Relaxed structures from a DFT study of the reaction Ta-N-H* + TiCl4 → Ta-N-TiCl3* + HCl (next cycle's ligand exchange; following N-H* + TaCl5 → N-TaCl4* + HCl and then N-TaCl4* + NH3 → N-TaCl3(NH2)* + HCl and then N-TaCl3(NH2)* + NH3 → N-TaCl2(NH2)2* + HCl and then N-TaCl2(NH2)2* + NH3 → N-TaCl(NH2)3* + HCl and then N-TaCl(NH2)3* + NH3 → N-Ta(NH2)4* + HCl; the grafted Ta is bonded to one NH of the surface) on β-Si3N4(0001) with 6.0 NH2 and 6.0 NH per nm²

They can include metastable forms, forms that only their symmetry keeps from distorting, and reference structures, such as a clean host or a free molecule. Many lattices were held, and may come from another functional. Learned potentials proposed many of the starting structures, and made any amorphous part.

A slab (4 Cl, 52 H, 73 N, 45 Si, 1 Ta and 1 Ti atoms), relaxed in r2SCAN+rVV10 with the first 60 atoms held:
176
Lattice="13.1581 0 0 -6.5791 11.3953 0 0 0 27.5" pbc="T T F"
H 10.907 0.976 6
H 6.859 1.361 6
H 1.971 1.461 6
H 4.328 4.775 6
H 0.28 5.159 6
H 8.55 5.26 6
H -2.251 8.573 6
H 6.859 8.958 6
H 1.971 9.058 6
H 4.546 1.866 6.36
H -0.657 2.727 6.36
H 9.268 3.005 6.359
H -2.033 5.664 6.36
H 5.922 6.525 6.36
H 2.69 6.803 6.359
H 4.546 9.463 6.36
H -0.657 10.323 6.36
H -3.89 10.602 6.359
N 8.772 0 7.197
Si 10.487 0.212 7.197
Si 7.731 1.378 7.197
Si 1.52 2.207 7.197
N -0.203 2.392 7.197
N 4.609 2.426 7.197
N 8.752 2.779 7.197
N 2.193 3.798 7.197
Si 3.908 4.011 7.197
Si 1.152 5.177 7.197
Si 8.099 6.006 7.197
N -1.97 6.225 7.197
N 6.376 6.19 7.197
N 2.173 6.577 7.197
N -4.386 7.597 7.197
Si -2.672 7.809 7.197
Si 7.731 8.975 7.197
Si 1.52 9.804 7.197
N -0.203 9.989 7.197
N 4.609 10.023 7.197
N -4.406 10.375 7.197
N 4.386 0 8.649
N 10.985 1.02 8.649
N 1.97 1.372 8.649
N 6.782 1.406 8.649
Si 5.059 1.591 8.649
Si -1.152 2.42 8.649
Si 9.251 3.586 8.649
N -2.193 3.798 8.649
N 4.406 4.818 8.649
N 0.203 5.205 8.649
N 8.549 5.171 8.649
Si -1.52 5.39 8.649
Si 5.427 6.218 8.649
Si 2.672 7.384 8.649
N 4.386 7.597 8.649
N -2.173 8.617 8.649
N 1.97 8.969 8.649
N 6.782 9.003 8.649
Si 5.059 9.188 8.649
Si -1.152 10.017 8.649
Si -3.908 11.183 8.649
Si 10.491 0.202 10.101
Si 7.739 1.389 10.1
Si 1.506 2.207 10.103
N -0.218 2.394 10.095
N 4.615 2.412 10.095
N 8.76 2.792 10.095
N 2.192 3.799 10.133
Si 3.913 3.997 10.101
Si 1.156 5.188 10.102
Si 8.088 6.007 10.103
N -1.961 6.212 10.096
N 6.361 6.189 10.094
N 2.183 6.587 10.091
N -4.384 7.597 10.13
Si -2.664 7.798 10.104
Si 7.739 8.986 10.1
Si 1.503 9.802 10.102
N -0.221 9.986 10.098
N 4.613 10.01 10.092
N -4.399 10.389 10.094
N 2.192 11.392 10.13
Si 2.675 7.398 11.543
N 6.793 9.014 11.547
Si 5.077 9.186 11.548
N 10.986 1.009 11.551
N 1.954 1.376 11.556
N 6.794 1.418 11.551
Si 5.076 1.578 11.552
Si -1.163 2.411 11.557
Si 9.245 3.604 11.557
N -2.193 3.801 11.649
N 4.414 4.798 11.559
N 0.215 5.231 11.56
N 8.528 5.175 11.558
Si -1.51 5.39 11.562
Si 5.421 6.204 11.554
N 4.39 7.596 11.648
N -2.168 8.596 11.563
N 1.942 8.963 11.559
Si -1.165 10 11.561
Si -3.916 11.196 11.558
N -2.195 11.389 11.648
N -0.156 2.417 12.937
N 4.572 2.434 12.938
N 8.749 2.731 12.938
N -2.033 6.25 12.944
N 6.415 6.215 12.942
N 2.217 6.499 12.938
N -0.161 10.025 12.95
N 4.553 10.062 12.915
N -4.42 10.327 12.939
Si 10.472 0.24 13.016
Si 7.719 1.372 13.016
Si 1.537 2.202 13.023
Si 3.907 4 13.012
Si 1.147 5.146 13.018
Si 8.112 6.003 13.027
Si -2.697 7.826 13.027
Si 7.71 8.963 13.018
Si 1.536 9.828 13.014
N 8.769 0.01 13.16
N 2.202 3.792 13.171
N 8.756 7.599 13.177
H 3.034 6.337 13.529
H 4.158 1.801 13.624
H 9.499 2.686 13.63
H -0.498 3.08 13.634
H -2.479 5.618 13.614
H 6.084 6.904 13.619
H -3.668 10.279 13.628
H -0.479 10.744 13.605
H 4.247 9.438 13.655
H 2.019 7.911 14.041
N 10.905 1.123 14.431
N 6.737 1.273 14.432
N 2.107 1.389 14.435
N 4.36 4.874 14.445
N 0.142 5.089 14.413
N 8.675 5.181 14.433
N -2.262 8.731 14.426
N 2.03 8.895 14.391
N 6.68 8.916 14.406
H 5.351 5.079 14.531
H -0.589 5.785 14.481
H -1.319 9.073 14.537
H 1.789 0.443 14.599
H 11.887 1.315 14.577
H 6.098 2.03 14.629
H 8.371 4.224 14.555
H 6.136 9.748 14.599
H 10.481 0.759 15.277
H 7.266 0.997 15.251
H 2.064 1.942 15.282
H 4.036 4.416 15.293
H 0.632 4.98 15.292
H 8.543 5.709 15.288
H -2.712 8.495 15.299
H 7.123 8.587 15.258
H 4.705 7.914 15.357
H 3.775 6.588 15.546
H -0.029 7.759 15.725
N 3.975 7.51 15.951
Ta 2.314 8.878 16.325
N 0.616 7.888 16.495
N 1.753 10.695 16.874
H 0.769 10.912 16.98
Cl 6.867 7.078 17.171
Cl 4.571 9.892 17.181
H 8.907 0.038 17.256
H 0.242 7.492 17.346
Ti 4.716 7.375 17.906
Cl 4.156 5.21 18.098
N 2.673 7.895 18.254
H 2.16 7.054 18.493
H 2.624 8.522 19.052
Cl 5.237 8.082 19.975

A slab (4 Cl, 52 H, 73 N, 45 Si, 1 Ta and 1 Ti atoms), relaxed in r2SCAN+rVV10 with the first 60 atoms held:
176
Lattice="13.1581 0 0 -6.5791 11.3953 0 0 0 27.5" pbc="T T F"
H 10.907 0.976 6
H 6.859 1.361 6
H 1.971 1.461 6
H 4.328 4.775 6
H 0.28 5.159 6
H 8.55 5.26 6
H -2.251 8.573 6
H 6.859 8.958 6
H 1.971 9.058 6
H 4.546 1.866 6.36
H -0.657 2.727 6.36
H 9.268 3.005 6.359
H -2.033 5.664 6.36
H 5.922 6.525 6.36
H 2.69 6.803 6.359
H 4.546 9.463 6.36
H -0.657 10.323 6.36
H -3.89 10.602 6.359
N 8.772 0 7.197
Si 10.487 0.212 7.197
Si 7.731 1.378 7.197
Si 1.52 2.207 7.197
N -0.203 2.392 7.197
N 4.609 2.426 7.197
N 8.752 2.779 7.197
N 2.193 3.798 7.197
Si 3.908 4.011 7.197
Si 1.152 5.177 7.197
Si 8.099 6.006 7.197
N -1.97 6.225 7.197
N 6.376 6.19 7.197
N 2.173 6.577 7.197
N -4.386 7.597 7.197
Si -2.672 7.809 7.197
Si 7.731 8.975 7.197
Si 1.52 9.804 7.197
N -0.203 9.989 7.197
N 4.609 10.023 7.197
N -4.406 10.375 7.197
N 4.386 0 8.649
N 10.985 1.02 8.649
N 1.97 1.372 8.649
N 6.782 1.406 8.649
Si 5.059 1.591 8.649
Si -1.152 2.42 8.649
Si 9.251 3.586 8.649
N -2.193 3.798 8.649
N 4.406 4.818 8.649
N 0.203 5.205 8.649
N 8.549 5.171 8.649
Si -1.52 5.39 8.649
Si 5.427 6.218 8.649
Si 2.672 7.384 8.649
N 4.386 7.597 8.649
N -2.173 8.617 8.649
N 1.97 8.969 8.649
N 6.782 9.003 8.649
Si 5.059 9.188 8.649
Si -1.152 10.017 8.649
Si -3.908 11.183 8.649
Si 10.491 0.202 10.1
Si 7.738 1.389 10.101
Si 1.506 2.208 10.102
N -0.219 2.393 10.095
N 4.616 2.412 10.094
N 8.76 2.791 10.094
N 2.191 3.8 10.127
Si 3.912 3.998 10.099
Si 1.156 5.188 10.102
Si 8.088 6.008 10.102
N -1.961 6.212 10.095
N 6.363 6.192 10.093
N 2.182 6.589 10.094
N -4.384 7.598 10.131
Si -2.663 7.798 10.104
Si 7.739 8.986 10.101
Si 1.504 9.803 10.101
N -0.221 9.987 10.097
N 4.615 10.01 10.095
N -4.4 10.39 10.096
N 2.192 11.392 10.131
N 4.41 4.803 11.547
Si 2.675 7.396 11.548
N 10.986 1.007 11.55
N 1.955 1.38 11.554
N 6.794 1.416 11.552
Si 5.074 1.586 11.556
Si -1.161 2.409 11.558
Si 9.248 3.603 11.554
N -2.191 3.8 11.649
N 0.215 5.231 11.559
N 8.536 5.177 11.553
Si -1.508 5.39 11.561
Si 5.422 6.203 11.554
N -2.167 8.6 11.561
N 1.946 8.965 11.559
N 6.793 9.01 11.553
Si 5.078 9.185 11.552
Si -1.168 10.007 11.558
Si -3.919 11.2 11.56
N 4.381 0 11.651
N 4.39 7.597 11.651
N -0.153 2.412 12.937
N 4.58 2.454 12.94
N 8.75 2.728 12.934
N 6.427 6.211 12.932
N -2.025 6.254 12.945
N -0.161 10.034 12.945
N 4.564 10.065 12.925
N -4.429 10.33 12.941
Si 10.475 0.241 13.016
Si 7.719 1.372 13.017
Si 1.543 2.21 13.021
Si 3.908 4.02 13.011
Si 1.145 5.151 13.02
Si 8.12 6.001 13.023
N 2.201 6.517 12.952
Si -2.691 7.829 13.026
Si 7.715 8.957 13.02
Si 1.533 9.829 13.007
N 8.771 0.006 13.171
N 2.202 3.8 13.157
N 8.763 7.597 13.182
H 3.022 6.344 13.548
H 4.167 1.825 13.63
H 9.502 2.689 13.625
H -0.498 3.07 13.638
H -2.47 5.621 13.615
H 6.061 6.834 13.65
H -3.682 10.298 13.635
H -0.478 10.755 13.598
H 4.294 9.441 13.678
H 1.919 7.882 14.042
N 10.903 1.141 14.42
N 6.735 1.276 14.432
N 2.12 1.402 14.431
N 4.323 4.951 14.397
N 0.149 5.081 14.421
N 8.695 5.173 14.422
N -2.258 8.74 14.421
N 1.97 8.872 14.401
N 6.705 8.922 14.441
H 8.369 4.223 14.549
H -0.58 5.775 14.511
H -1.323 9.103 14.529
H 1.783 0.47 14.625
H 11.884 1.314 14.591
H 6.093 2.032 14.623
H 5.297 5.134 14.59
H 6.245 9.801 14.653
H 10.446 0.826 15.265
H 7.258 1.004 15.256
H 2.125 1.974 15.267
H 3.841 4.693 15.251
H 0.646 4.944 15.293
H 8.57 5.7 15.279
H -2.706 8.512 15.297
H 7.205 8.599 15.264
H 4.754 8.239 15.588
H -0.167 7.771 15.727
Ta 2.165 8.91 16.33
N 4.113 8.311 16.386
N 0.433 7.96 16.522
Cl 6.274 6.191 16.891
N 2.006 10.769 16.907
H 4.921 9.756 17.017
H 2.828 11.323 17.134
H 0.143 7.401 17.312
H 1.168 11.203 17.273
Cl 5.487 10.921 17.368
Cl 3.098 5.097 17.61
Ti 4.324 7 17.769
N 2.491 7.961 18.298
H 1.821 7.309 18.69
H 2.684 8.659 19.012
Cl 5.201 7.712 19.692

A slab (4 Cl, 52 H, 73 N, 45 Si, 1 Ta and 1 Ti atoms), relaxed in r2SCAN+rVV10 with the first 60 atoms held:
176
Lattice="13.1581 0 0 -6.5791 11.3953 0 0 0 27.5" pbc="T T F"
H 10.907 0.976 6
H 6.859 1.361 6
H 1.971 1.461 6
H 4.328 4.775 6
H 0.28 5.159 6
H 8.55 5.26 6
H -2.251 8.573 6
H 6.859 8.958 6
H 1.971 9.058 6
H 4.546 1.866 6.36
H -0.657 2.727 6.36
H 9.268 3.005 6.359
H -2.033 5.664 6.36
H 5.922 6.525 6.36
H 2.69 6.803 6.359
H 4.546 9.463 6.36
H -0.657 10.323 6.36
H -3.89 10.602 6.359
N 8.772 0 7.197
Si 10.487 0.212 7.197
Si 7.731 1.378 7.197
Si 1.52 2.207 7.197
N -0.203 2.392 7.197
N 4.609 2.426 7.197
N 8.752 2.779 7.197
N 2.193 3.798 7.197
Si 3.908 4.011 7.197
Si 1.152 5.177 7.197
Si 8.099 6.006 7.197
N -1.97 6.225 7.197
N 6.376 6.19 7.197
N 2.173 6.577 7.197
N -4.386 7.597 7.197
Si -2.672 7.809 7.197
Si 7.731 8.975 7.197
Si 1.52 9.804 7.197
N -0.203 9.989 7.197
N 4.609 10.023 7.197
N -4.406 10.375 7.197
N 4.386 0 8.649
N 10.985 1.02 8.649
N 1.97 1.372 8.649
N 6.782 1.406 8.649
Si 5.059 1.591 8.649
Si -1.152 2.42 8.649
Si 9.251 3.586 8.649
N -2.193 3.798 8.649
N 4.406 4.818 8.649
N 0.203 5.205 8.649
N 8.549 5.171 8.649
Si -1.52 5.39 8.649
Si 5.427 6.218 8.649
Si 2.672 7.384 8.649
N 4.386 7.597 8.649
N -2.173 8.617 8.649
N 1.97 8.969 8.649
N 6.782 9.003 8.649
Si 5.059 9.188 8.649
Si -1.152 10.017 8.649
Si -3.908 11.183 8.649
Si 10.492 0.201 10.1
Si 7.738 1.384 10.1
Si 1.504 2.209 10.101
N -0.221 2.391 10.095
N 4.616 2.413 10.092
N 8.761 2.788 10.097
N 2.191 3.8 10.127
Si 3.913 3.998 10.1
Si 1.159 5.191 10.102
Si 8.086 6.011 10.101
N -1.961 6.212 10.094
N 6.361 6.193 10.094
N 2.181 6.595 10.098
N -4.385 7.6 10.128
Si -2.665 7.798 10.101
Si 7.739 8.989 10.101
Si 1.506 9.801 10.106
N -0.219 9.984 10.094
N 4.619 10.01 10.098
N -4.401 10.391 10.094
N 2.194 11.391 10.124
N 6.795 1.404 11.547
Si 9.247 3.609 11.548
N 4.409 4.8 11.549
Si -1.171 10.009 11.549
N 4.381 0.001 11.638
N 10.981 1.007 11.552
N 1.951 1.378 11.554
Si 5.077 1.585 11.55
Si -1.163 2.407 11.558
N -2.192 3.8 11.649
N 0.218 5.228 11.558
N 8.543 5.187 11.554
Si -1.502 5.385 11.554
Si 5.413 6.204 11.554
Si 2.668 7.403 11.56
N -2.167 8.597 11.556
N 1.944 8.973 11.574
N 6.799 9.015 11.557
Si 5.08 9.184 11.557
Si -3.915 11.203 11.554
N 4.387 7.6 11.654
N -0.15 2.429 12.935
N 4.578 2.451 12.93
N 8.715 2.744 12.922
N -2.023 6.248 12.935
N 6.425 6.215 12.927
N -0.175 10.038 12.933
N 4.567 10.065 12.934
N -4.403 10.322 12.936
Si 10.464 0.231 13.019
Si 7.708 1.37 13.021
Si 1.547 2.216 13.019
Si 3.911 4.02 13.02
Si 1.148 5.16 13.022
Si 8.113 6.009 13.018
N 2.189 6.527 12.955
Si -2.682 7.822 13.017
Si 7.73 8.958 13.019
Si 1.514 9.829 13.028
N 8.764 0.012 13.156
N 2.202 3.805 13.167
N -4.383 7.594 13.185
H 4.178 1.823 13.629
H -0.476 3.115 13.619
H -2.393 5.609 13.637
H 2.982 6.408 13.594
H -3.653 10.292 13.628
H -0.528 10.709 13.616
H 6.051 6.822 13.654
H 4.292 9.442 13.686
H 9.16 3.087 13.764
H 1.777 7.926 14.211
H 12.025 1.139 14.449
N 6.747 1.295 14.441
N 2.111 1.39 14.423
N 4.351 4.913 14.406
N 0.139 5.09 14.423
N -2.213 8.711 14.426
N 6.728 8.933 14.43
N 11.027 0.947 14.5
N 8.613 5.168 14.458
H -0.501 5.864 14.544
H -1.215 8.869 14.506
N 1.868 8.923 14.48
H 1.81 0.439 14.58
H 5.308 5.136 14.624
H 6.225 9.791 14.619
H 10.59 1.833 14.735
H 6.075 2.015 14.66
H 8.013 4.394 14.722
H 3.793 4.83 15.243
H 7.194 0.892 15.253
H 2.098 1.934 15.276
H 0.668 4.947 15.276
H 8.66 5.799 15.252
H -2.6 8.341 15.286
H 7.179 8.588 15.27
H 4.793 8.529 15.663
H 9.917 0.183 16.002
Ta 2.175 9.247 16.394
N 4.336 8.973 16.458
H -0.502 9.407 16.506
N 2.525 11.159 16.47
Cl 2.554 6.672 16.558
H 4.874 9.802 16.694
H 8.529 0.461 16.921
Cl 6.022 6.406 16.953
N 0.319 9.315 17.094
Ti 4.427 7.603 18.097
H 0.03 9.27 18.062
N 2.682 8.735 18.498
H 2.032 8.139 19.001
H 2.901 9.529 19.093
Cl 5.718 8.98 19.281
Cl 3.869 6.044 19.616

A slab (4 Cl, 52 H, 73 N, 45 Si, 1 Ta and 1 Ti atoms), relaxed in r2SCAN+rVV10 with the first 60 atoms held:
176
Lattice="13.1581 0 0 -6.5791 11.3953 0 0 0 27.5" pbc="T T F"
H 10.907 0.976 6
H 6.859 1.361 6
H 1.971 1.461 6
H 4.328 4.775 6
H 0.28 5.159 6
H 8.55 5.26 6
H -2.251 8.573 6
H 6.859 8.958 6
H 1.971 9.058 6
H 4.546 1.866 6.36
H -0.657 2.727 6.36
H 9.268 3.005 6.359
H -2.033 5.664 6.36
H 5.922 6.525 6.36
H 2.69 6.803 6.359
H 4.546 9.463 6.36
H -0.657 10.323 6.36
H -3.89 10.602 6.359
N 8.772 0 7.197
Si 10.487 0.212 7.197
Si 7.731 1.378 7.197
Si 1.52 2.207 7.197
N -0.203 2.392 7.197
N 4.609 2.426 7.197
N 8.752 2.779 7.197
N 2.193 3.798 7.197
Si 3.908 4.011 7.197
Si 1.152 5.177 7.197
Si 8.099 6.006 7.197
N -1.97 6.225 7.197
N 6.376 6.19 7.197
N 2.173 6.577 7.197
N -4.386 7.597 7.197
Si -2.672 7.809 7.197
Si 7.731 8.975 7.197
Si 1.52 9.804 7.197
N -0.203 9.989 7.197
N 4.609 10.023 7.197
N -4.406 10.375 7.197
N 4.386 0 8.649
N 10.985 1.02 8.649
N 1.97 1.372 8.649
N 6.782 1.406 8.649
Si 5.059 1.591 8.649
Si -1.152 2.42 8.649
Si 9.251 3.586 8.649
N -2.193 3.798 8.649
N 4.406 4.818 8.649
N 0.203 5.205 8.649
N 8.549 5.171 8.649
Si -1.52 5.39 8.649
Si 5.427 6.218 8.649
Si 2.672 7.384 8.649
N 4.386 7.597 8.649
N -2.173 8.617 8.649
N 1.97 8.969 8.649
N 6.782 9.003 8.649
Si 5.059 9.188 8.649
Si -1.152 10.017 8.649
Si -3.908 11.183 8.649
N 8.775 0 10.124
Si 10.495 0.201 10.104
Si 7.738 1.387 10.1
Si 1.503 2.209 10.102
N -0.222 2.391 10.096
N 4.624 2.416 10.096
N 8.756 2.793 10.096
N 2.195 3.797 10.124
Si 3.914 3.998 10.102
Si 1.16 5.186 10.099
Si 8.084 6.006 10.102
N -1.966 6.21 10.094
N 6.359 6.191 10.097
N 2.181 6.59 10.094
N 8.771 7.596 10.129
Si -2.667 7.797 10.101
Si 7.738 8.985 10.099
Si 1.512 9.807 10.098
N -0.215 9.99 10.096
N 4.62 10.01 10.098
N -4.4 10.387 10.092
N 0.211 5.206 11.544
N 1.971 8.981 11.549
Si -1.171 10.01 11.545
Si -3.911 11.204 11.547
N 4.383 0.005 11.639
N 10.986 1.001 11.56
N 1.947 1.373 11.552
N 6.8 1.402 11.554
Si 5.083 1.589 11.558
Si -1.165 2.405 11.561
Si 9.237 3.601 11.558
N 4.41 4.804 11.556
N 8.53 5.178 11.559
Si -1.505 5.38 11.552
Si 5.416 6.206 11.56
Si 2.664 7.399 11.555
N -2.18 8.605 11.555
N 6.797 9.01 11.555
Si 5.075 9.183 11.558
N 10.957 3.795 11.658
N 4.385 7.596 11.66
N -0.161 2.415 12.945
N 4.571 2.456 12.938
N 8.721 2.729 12.941
N 6.423 6.218 12.944
N -2.004 6.255 12.932
N 2.151 6.517 12.93
N -0.155 10.007 12.913
N 4.583 10.062 12.938
N -4.397 10.325 12.929
Si 10.48 0.229 13.033
Si 7.722 1.345 13.029
Si 1.537 2.202 13.02
Si 3.892 4.023 13.016
Si 1.132 5.14 13.012
Si 8.119 6.007 13.026
Si -2.675 7.818 13.018
Si 7.739 8.961 13.005
Si 1.535 9.807 13.012
N 2.193 3.79 13.152
N -4.381 7.599 13.18
N 2.199 11.38 13.167
H 4.161 1.831 13.633
H -0.455 3.153 13.594
H -2.391 5.624 13.634
H 2.895 6.487 13.627
H 6.064 6.865 13.645
H -3.669 10.348 13.639
H 9.443 2.772 13.654
H 4.338 9.454 13.714
H -0.683 10.113 13.77
H 1.373 7.99 14.3
N 2.11 1.393 14.435
N 4.316 4.91 14.446
N 0.125 5.018 14.401
N 8.679 5.184 14.436
N 6.759 8.96 14.442
N 10.939 1.027 14.486
N 6.854 1.43 14.526
H 11.793 1.563 14.529
N -2.199 8.674 14.457
N 1.836 8.892 14.452
H 6.238 9.825 14.545
H 1.744 0.47 14.627
H 6.276 2.264 14.586
H 8.313 4.261 14.628
H 5.304 5.079 14.588
H -0.518 5.776 14.58
H 6.233 0.649 14.709
H -1.259 8.495 14.796
H 10.226 1.344 15.128
H -2.835 8.509 15.229
H 2.08 1.971 15.268
H 3.898 4.506 15.282
H 0.634 4.799 15.252
H 8.706 5.747 15.276
H 7.323 8.8 15.27
H 3.417 6.579 15.801
H 7.87 0.167 16.035
H 5.012 9.222 15.976
H 4.449 10.796 15.962
N 4.228 9.827 16.184
Ta 2.4 9.139 16.325
N 3.423 7.225 16.592
Cl 0.46 7.421 16.711
N 1.622 10.9 16.744
H 4.387 7.272 16.91
Cl 2.136 4.457 17.247
H 1.596 11.356 17.648
Ti 2.284 6.52 18.262
N 2.29 8.645 18.463
H 1.447 8.925 18.954
H 3.089 8.951 19.013
Cl 4.143 6.284 19.47
Cl 0.722 6.259 19.849

A slab (4 Cl, 52 H, 73 N, 45 Si, 1 Ta and 1 Ti atoms), relaxed in r2SCAN+rVV10 with the first 60 atoms held:
176
Lattice="13.1581 0 0 -6.5791 11.3953 0 0 0 27.5" pbc="T T F"
H 10.907 0.976 6
H 6.859 1.361 6
H 1.971 1.461 6
H 4.328 4.775 6
H 0.28 5.159 6
H 8.55 5.26 6
H -2.251 8.573 6
H 6.859 8.958 6
H 1.971 9.058 6
H 4.546 1.866 6.36
H -0.657 2.727 6.36
H 9.268 3.005 6.359
H -2.033 5.664 6.36
H 5.922 6.525 6.36
H 2.69 6.803 6.359
H 4.546 9.463 6.36
H -0.657 10.323 6.36
H -3.89 10.602 6.359
N 8.772 0 7.197
Si 10.487 0.212 7.197
Si 7.731 1.378 7.197
Si 1.52 2.207 7.197
N -0.203 2.392 7.197
N 4.609 2.426 7.197
N 8.752 2.779 7.197
N 2.193 3.798 7.197
Si 3.908 4.011 7.197
Si 1.152 5.177 7.197
Si 8.099 6.006 7.197
N -1.97 6.225 7.197
N 6.376 6.19 7.197
N 2.173 6.577 7.197
N -4.386 7.597 7.197
Si -2.672 7.809 7.197
Si 7.731 8.975 7.197
Si 1.52 9.804 7.197
N -0.203 9.989 7.197
N 4.609 10.023 7.197
N -4.406 10.375 7.197
N 4.386 0 8.649
N 10.985 1.02 8.649
N 1.97 1.372 8.649
N 6.782 1.406 8.649
Si 5.059 1.591 8.649
Si -1.152 2.42 8.649
Si 9.251 3.586 8.649
N -2.193 3.798 8.649
N 4.406 4.818 8.649
N 0.203 5.205 8.649
N 8.549 5.171 8.649
Si -1.52 5.39 8.649
Si 5.427 6.218 8.649
Si 2.672 7.384 8.649
N 4.386 7.597 8.649
N -2.173 8.617 8.649
N 1.97 8.969 8.649
N 6.782 9.003 8.649
Si 5.059 9.188 8.649
Si -1.152 10.017 8.649
Si -3.908 11.183 8.649
Si 10.491 0.2 10.1
Si 7.739 1.39 10.101
Si 1.506 2.207 10.102
N -0.218 2.392 10.093
N 4.617 2.414 10.095
N 8.761 2.792 10.095
N 2.192 3.799 10.13
Si 3.913 3.998 10.101
Si 1.157 5.188 10.1
Si 8.086 6.007 10.103
N -1.962 6.212 10.094
N 6.359 6.191 10.096
N 2.182 6.59 10.096
N -4.385 7.598 10.13
Si -2.664 7.798 10.102
Si 7.739 8.986 10.101
Si 1.506 9.803 10.101
N -0.218 9.987 10.094
N 4.614 10.007 10.096
N -4.4 10.389 10.094
N 2.192 11.393 10.127
N 10.988 1.003 11.549
N 4.387 0.003 11.644
N 1.956 1.376 11.554
N 6.796 1.422 11.553
Si 5.079 1.589 11.557
Si -1.163 2.405 11.553
Si 9.244 3.605 11.557
N -2.193 3.797 11.65
N 4.406 4.802 11.557
N 0.213 5.224 11.552
N 8.53 5.177 11.556
Si -1.508 5.386 11.558
Si 5.418 6.203 11.559
Si 2.667 7.396 11.555
N -2.165 8.602 11.554
N 1.947 8.969 11.562
N 6.794 9.012 11.555
Si 5.075 9.182 11.555
Si -1.164 10.009 11.553
Si -3.91 11.199 11.555
N 4.385 7.594 11.66
N -0.156 2.398 12.932
N 4.58 2.453 12.944
N 8.743 2.737 12.94
N 6.423 6.211 12.941
N -2.025 6.251 12.938
N -0.158 10.041 12.935
N 4.567 10.061 12.931
N -4.403 10.322 12.937
Si 10.478 0.239 13.017
Si 7.72 1.373 13.02
Si 1.54 2.199 13.021
Si 3.902 4.016 13.019
Si 1.135 5.139 13.016
Si 8.119 6.003 13.027
N 2.177 6.514 12.954
Si -2.684 7.828 13.018
Si 7.728 8.96 13.013
Si 1.533 9.839 13.009
N 8.776 0.012 13.153
N 2.196 3.791 13.17
N 8.769 7.596 13.176
H 4.175 1.819 13.635
H 9.494 2.699 13.631
H -0.52 3.047 13.628
H -2.475 5.62 13.605
H 2.978 6.373 13.58
H 6.07 6.865 13.639
H -3.646 10.268 13.622
H -0.488 10.74 13.605
H 4.25 9.437 13.667
H 1.87 7.917 14.106
N 10.89 1.13 14.431
N 6.748 1.259 14.438
N 2.107 1.384 14.43
N 4.319 4.935 14.424
N 0.151 5.072 14.414
N 8.694 5.188 14.429
N -2.23 8.746 14.408
N 1.961 8.909 14.421
N 6.73 8.935 14.44
H -1.242 8.976 14.425
H 1.82 0.428 14.58
H 11.862 1.305 14.641
H 8.4 4.241 14.614
H 5.3 5.125 14.581
H -0.664 5.646 14.567
H 6.203 9.79 14.586
H 6.107 2.009 14.657
H 10.363 0.847 15.248
H 0.41 4.524 15.22
H 7.265 0.941 15.25
H 2.083 1.921 15.287
H 3.873 4.612 15.274
H 8.781 5.734 15.275
H -2.503 8.3 15.278
H 7.284 8.735 15.268
H 4.82 8.503 15.648
H 1.046 6.502 15.65
Ta 2.24 8.943 16.339
N 1.559 6.897 16.444
N 4.187 8.641 16.433
H -0.549 8.993 16.473
H 2.299 6.241 16.676
N 2.236 10.883 16.844
Cl -1.579 6.433 16.954
H 3.101 11.344 17.104
N 0.203 8.992 17.157
H 4.685 8.475 17.3
H 1.471 11.375 17.289
H -0.024 9.691 17.856
Ti 0.268 7.071 18.138
Cl 0.94 5.01 18.779
Cl 2.402 8.177 18.859
Cl -0.728 7.867 19.977
